Task: estimate the HSE06 result for Nb2MoSi2 (space group P4/mbm).
Answer: lowest Γ-point phonon frequency excluding acoustic modes (imaginary reported as negative) 130.1 cm-1

Task: estimate the SCAN result for BeAg2F4 (space group I-42m) (remark: doubtful).
Answer: hole eff. mass (directional harmonic avg.) 2.166 m0

Q: What does GGA-PBEsol give for Sr2Ca2AsBiO (space group I4mm) (-1.5% biaxial strain in the (110) plane)?
A: The electron effective mass m* is 0.17 m0.

Task: estimate the PET-MAD-S 1.6 (machine-learned potential) result for niobium bismuth sulfide (Nb₂BiS₆) (space group C2/m) (ε_biax = -1% in the (001) plane).
Answer: V/N 24 A^3/atom